TiPd5In4 (P4/mmm) by DFT (r2SCAN) → resistivity times mean free path along worst axis 57.1 ×10⁻¹⁶ Ω m²
triclinic BaAg2VSeS3 (No. 1) by DFT (r2SCAN) → log moment slope with log volume -0.36, hydrostatic bulk modulus 35.6 GPa
Ni2Pt2Cu3 (C2/m) by DFT (r2SCAN) → net magnetic moment 0.00 μB per atom
monoclinic K3UPu2S6 (No. 12) by r2SCAN+rVV10 → electron mass (along a) 3.0 m_e, electron mass (along b) 6.8 m_e
Pt5Zn (C2/m) by DFT (r2SCAN) (remark: metallic, and in good metals electrons carry most of the heat) → bulk over shear modulus 3.35, longitudinal sound speed 4.22 km/s, transverse sound speed 1.95 km/s, mean sound speed 2.19 km/s, Debye temperature 265 K, minimum lattice thermal conductivity 0.74 W/(m K)
monoclinic VMo4 (No. 12) by DFT (r2SCAN) → width of hyperbolic range 0.00 eV, mean interband ε2 from 800 to 2500 nm 36
tetragonal RbLi2H3 (No. 139) by DFT (r2SCAN) → mean Bader charge (Rb) 0.75 e, mean Bader charge (Li) 0.88 e, mean Bader charge (H) -0.83 e
monoclinic La8MgHf4O20 (No. 6) by DFT (r2SCAN) → calculated least direct gap 1.12 eV, calculated band gap with spin-orbit coupling 1.11 eV
monoclinic Sr3Pd3In8 (No. 12) by DFT (r2SCAN) → electrons per atom (filled shells, Pd 4d) 9.4, band centre from the Fermi level (filled shells, Pd 4d) -3.04 eV, electrons per atom (filled shells, In 5s) 1.2, band centre from the Fermi level (filled shells, In 5s) -5.57 eV, electrons per atom (filled shells, In 5p) 2.2, band centre from the Fermi level (filled shells, In 5p) -2.64 eV
monoclinic Sr2CaSn2 (No. 12) by DFT (r2SCAN) → volume 35.7 Å³ per atom
trigonal La2Mg12In7 (No. 147) by DFT (r2SCAN) → elastic constant (C15) -3.2 GPa
rhombohedral Sr2AuP (No. 160) by r2SCAN+rVV10 → calculated least direct gap with spin-orbit coupling 0.58 eV
hexagonal Mn4AuGaC2 (No. 187) by DFT (r2SCAN) → plasma frequency 1.60 eV, rms Fermi velocity 2.98 ×10⁵ m/s, resistivity times mean free path 62.1 ×10⁻¹⁶ Ω m², lowest plasma frequency 1.50 eV, highest plasma frequency 1.78 eV, resistivity times mean free path along best axis 62.0 ×10⁻¹⁶ Ω m²
Cu2HfTe2S (C2/m) by DFT (r2SCAN) → formation energy -0.70 eV per atom
monoclinic LiTl2PaTe4 (No. 10) by r2SCAN+rVV10 → distance to the next valence band 0.48 eV
rhombohedral Co2Ni4Cu (No. 166) by DFT (r2SCAN) → states at the Fermi level 0.91 per eV per atom